DFT results

According to HISS, substitutional H on an O site in a-In2O3 (150-atom supercells) (remark: a learned potential made the glass; not checked against measurements; in r2SCAN it would probably ionise first at most sites) has a site-to-site variation (standard deviation) of the lowest single-step migration energy, H moving among metals at charge +1 of 0.63 eV.

At the B3LYP-D4/C-PCM level, the intermediate in the aqueous cleavage of the Si-Br bond of Si(SiH3)3-Br (a cluster model of silicon after a halogen's etch) by water (6 further explicit waters, in pure water, associative path; at this point: adduct) shows a d(Si–Br) for the bond to the leaving group of 2.900 Å, an interatomic distance between Si and O in the new bond of 1.823 Å and an angle between the newly bound group and the leaving group at the reaction center of 178 °.